DFT results

| crystal | symmetry | system | method | closest Cu···Cu contact [Å] | minimum interatomic distance r$_{min}$ for Cu-W pairs [Å] | closest W···W contact [Å] |
|---|---|---|---|---|---|---|
| W | #229 | Cu randomly substituted for W, concentration of 3.0 per 100 host sites | DFT-PBEsol | 2.59 | 2.67 | 2.67 |